Calculated properties

| Formula | Space group | System | Theory | Computed lowest direct bandgap [eV] | experiment |
|---|---|---|---|---|---|
| Y$_{2}$HfZrO$_{7}$ | No. 8 | - | hybrid DFT (HSE06) | 6.107 | - |
| spinel Zr$_{3}$N$_{4}$ | - | using the Sn$_{3}$N$_{4}$ cell parameters | TPSS | 0.800 | unstrained Zr3N4 (cubic Th3P4 type, I-43d): band gap = 1.6 eV (direct; spectroscopy combined with theory, soft X-ray spectroscopy) |
| Pb$_{2}$MoO$_{5}$ | No. 12 | - | DFT (PBEsol) | 2.888 | - |
| LiBiO$_{3}$ | No. 161 | at a pressure of 12 GPa | optB88-vdW | 1.228 | LiBiO3 (Pccn) at ambient pressure: optical gap = 1.8 eV (diffuse reflectance) |